{"compound": "rhombohedral SnPbSe2", "space_group": "R-3m", "method": "DFT (r2SCAN)", "shear modulus [GPa]": 31, "Young's modulus [GPa]": 77}
{"compound": "orthorhombic Er4Sb3Te", "space_group": "Pmmm", "method": "r2SCAN+D4", "shear modulus [GPa]": 44, "Young's modulus [GPa]": 109}
{"compound": "orthorhombic Ni4Sr3As4", "space_group": "Immm", "method": "DFT (r2SCAN)", "shear modulus [GPa]": 41, "Young's modulus [GPa]": 106}
{"compound": "double perovskite TaInCa2O6", "method": "DFT (PBEsol)", "shear modulus [GPa]": 80, "Young's modulus [GPa]": 205}
{"compound": "Li2Ni12P7", "space_group": "P-6", "method": "r2SCAN+rVV10", "shear modulus [GPa]": 53, "Young's modulus [GPa]": 144}
{"compound": "monoclinic Rh4SrSi3", "space_group": "P21/m", "method": "DFT (r2SCAN)", "shear modulus [GPa]": 60, "Young's modulus [GPa]": 158}
{"compound": "Ba3(BO3)P", "space_group": "P63/mmc", "method": "r2SCAN+rVV10", "shear modulus [GPa]": 31, "Young's modulus [GPa]": 77}
{"compound": "monoclinic CuBi2Se3Cl", "space_group": "P21/m", "method": "r2SCAN+rVV10", "shear modulus [GPa]": 19, "Young's modulus [GPa]": 50}
{"compound": "B4 MgSe", "method": "DFT (r2SCAN)", "shear modulus [GPa]": 17, "Young's modulus [GPa]": 47}
{"compound": "rock-salt YAs", "space_group": "Fm-3m", "method": "DFT (r2SCAN)", "shear modulus [GPa]": 58, "Young's modulus [GPa]": 140}
{"compound": "Ba2NiOsO6", "space_group": "P-3m1", "method": "DFT (r2SCAN)", "shear modulus [GPa]": 51, "Young's modulus [GPa]": 136}
{"compound": "rhombohedral CuGdO2", "space_group": "R-3m", "method": "DFT (r2SCAN)", "shear modulus [GPa]": 33, "Young's modulus [GPa]": 90}
{"compound": "tetragonal Bi2O2Se", "space_group": "I4/mmm", "measured": "Young's modulus = 59.9 GPa", "method": "DFT (r2SCAN)", "shear modulus [GPa]": 27, "Young's modulus [GPa]": 74}
{"compound": "orthorhombic ScYSe3", "space_group": "Pnma", "method": "DFT (r2SCAN)", "shear modulus [GPa]": 32, "Young's modulus [GPa]": 84}
{"compound": "orthorhombic Mn2LuO5", "space_group": "Pbam", "method": "DFT (r2SCAN)", "shear modulus [GPa]": 94, "Young's modulus [GPa]": 241}
{"compound": "TiCrC2", "space_group": "R-3m", "method": "DFT (PBEsol)", "shear modulus [GPa]": 213, "Young's modulus [GPa]": 520}
{"compound": "rhombohedral In3CdSb3Te", "space_group": "R3m", "method": "r2SCAN+rVV10", "shear modulus [GPa]": 19, "Young's modulus [GPa]": 50}
{"compound": "orthorhombic AgCu7", "space_group": "Pmmm", "method": "DFT (r2SCAN)", "shear modulus [GPa]": 46, "Young's modulus [GPa]": 126}
{"compound": "monoclinic Cu4Ba3As4", "space_group": "C2/m", "method": "DFT (r2SCAN)", "shear modulus [GPa]": 33, "Young's modulus [GPa]": 79}
{"compound": "pseudowollastonite-type BaGeO3", "method": "DFT (r2SCAN)", "shear modulus [GPa]": 30, "Young's modulus [GPa]": 78}
{"compound": "K2TlGdI6", "space_group": "C2", "method": "r2SCAN+rVV10", "shear modulus [GPa]": 4, "Young's modulus [GPa]": 10}
{"compound": "hexagonal ZnZr2N", "space_group": "P63/mmc", "method": "DFT (r2SCAN)", "shear modulus [GPa]": 81, "Young's modulus [GPa]": 203}
{"compound": "cubic Ni16Sc6Ge7", "space_group": "Fm-3m", "method": "DFT (r2SCAN)", "shear modulus [GPa]": 77, "Young's modulus [GPa]": 199}
{"compound": "ScHf2Sb", "space_group": "Cmcm", "method": "DFT (r2SCAN)", "shear modulus [GPa]": 50, "Young's modulus [GPa]": 128}
{"compound": "monoclinic NiMgP4O12", "space_group": "C2/c", "method": "r2SCAN+U", "shear modulus [GPa]": 47, "Young's modulus [GPa]": 115}
{"compound": "monoclinic TiTe3", "space_group": "P21/m", "method": "r2SCAN+D4", "shear modulus [GPa]": 15, "Young's modulus [GPa]": 38}
{"compound": "Mn4Fe2Ga3", "space_group": "C2/m", "method": "DFT (r2SCAN)", "shear modulus [GPa]": 54, "Young's modulus [GPa]": 139}
{"compound": "tetragonal Al4Ta2Zr", "space_group": "I4/mmm", "method": "DFT (r2SCAN)", "shear modulus [GPa]": 101, "Young's modulus [GPa]": 246}
{"compound": "monoclinic Sn2CuAs3", "space_group": "Cc", "method": "DFT (r2SCAN)", "shear modulus [GPa]": 33, "Young's modulus [GPa]": 83}
{"compound": "orthorhombic AlZnTa", "space_group": "Cmcm", "method": "DFT (r2SCAN)", "shear modulus [GPa]": 120, "Young's modulus [GPa]": 291}
{"compound": "pyrochlore Sn2Er2O7", "method": "DFT (r2SCAN)", "shear modulus [GPa]": 105, "Young's modulus [GPa]": 266}
{"compound": "trigonal Ga2Cr4CN", "space_group": "P-3m1", "method": "DFT (r2SCAN)", "shear modulus [GPa]": 105, "Young's modulus [GPa]": 254}